Calculated properties

| Crystal | Symmetry | Functional | Bandgap (r2SCAN, SOC not included) [eV] |
|---|---|---|---|
| LiYAs2O7 | C2, monoclinic | r²SCAN | 4.58 |